First-principles data

cubic ZrAg (Pm3̄m); DFT (LDA); formation energy -0.03 eV/atom
tetragonal Mo₄N₃ (I4/mmm); SevenNet-0 (machine-learned potential); formation energy -0.35 eV/atom
rhombohedral AuCu₆ (R3̄m), uniaxially strained by -1% along [0001]; DFT-PBEsol; theoretical band gap 0.00 eV
orthorhombic ZrTiO₄ (Cmmm), (001) in-plane biaxial strain of +1%; rigid-ion Morse (force field); energy relative to the unstrained cell 3.308 meV/atom; mean in-plane stress, positive in tension 4.502 GPa
orthorhombic SiSn (Imm2); revPBE; volume 28.5 Å³/atom
monoclinic TaNb₃W₄Mo₄ (Cm), uniaxially strained by +3% along [100]; DFT-PBE (remark: doubtful: the k-mesh, or the interpolation on it, may be too coarse); density of states within about 0.4 eV of the Fermi level 0.581 states/eV per atom
rhombohedral Ga₅AlN₆ (R3); DFT-PBEsol; volume 11.2 Å³/atom
trigonal LiGaS₂ (P3̄m1), (0001) in-plane biaxial strain of -1.5%; DFT-PBE; energy relative to the unstrained cell 4.640 meV/atom; mean in-plane stress, positive in tension -2.819 GPa